ReCl5 + Al(CH3)3 → Re(CH3)Cl4 + Al(CH3)2Cl (gas-phase ligand exchange) by transition-state theory with Eckart tunneling on r2SCAN-D4//ωB97X-D3(BJ) (remark: not checked against measurements; in ωB97M-V at 300 °C it's limited by collisions, so only an upper bound; a far lower saddle may exist; overstated, as the saddle lies below the reactants; a second search found a slower path, over a saddle; strong spin-orbit coupling is left out) -> common logarithm of the high-pressure limiting rate coefficient in cm³ molecule⁻¹ s⁻¹ at 100 °C -9.5, common logarithm of the high-pressure limiting rate coefficient in cm³ molecule⁻¹ s⁻¹ at 200 °C -9.5, common logarithm of the high-pressure limiting rate coefficient in cm³ molecule⁻¹ s⁻¹ at 300 °C -9.8, common logarithm of the high-pressure limiting rate coefficient in cm³ molecule⁻¹ s⁻¹ at 400 °C -10.3
amorphous InGaZnO4 with a surface OH density of 6.9 nm⁻², reaction O-H* + SiMe3(NHSiMe3) → O-SiMe3* + SiMe3(NH2) (first ligand exchange), A_cell = 1.16 nm² by r2SCAN+rVV10 (remark: not checked against measurements; one patch of a glass that a learned potential made) -> adsorption energy prior to reaction (negative values indicate binding) -1.37 eV, ΔE_rxn (separated reactants → separated products) -0.75 eV, net energy change from isolated reactants to isolated products at the most favorable site examined -0.89 eV, energy change on going from infinitely separated reactants to surface-bound products, before any desorb -2.02 eV, gaseous product desorption energy 1.27 eV
titanium aluminide in #123, one Cl atom captured by the Al monovacancy, Cl coordination: 4 Ti + 4 Al, vacancy E_f included, Cl ref.: HCl with H2 evolved, Al ref.: pure element by r2SCAN+rVV10 on rescaled r2SCAN geometries (remark: not checked against measurements; run without spin, though r2SCAN would give the crystal moments) -> solution energy E_sol excluding zero-point energy 2.50 eV, E_sol incl. r2SCAN ZPE 2.49 eV
amorphous ternary oxide containing indium and zinc in a mole ratio of 2 to 1, O atom (bonded to 3 In; 3.53 Å from the defect) at interstitial H (charge -1; as a hydroxyl; nearest metals In at 2.4 Å, In at 2.7 Å, In at 2.7 Å, In at 3.3 Å and In at 3.4 Å) by HSE06 on r2SCAN geometries (remark: such values missed their lab check; a learned potential made the glass; it may ionize in a larger cell; metals trap two of the electrons, and in HSE06 such forms are almost never as stable as charge +1) -> ¹⁷O QCC (C_Q) 4.33 MHz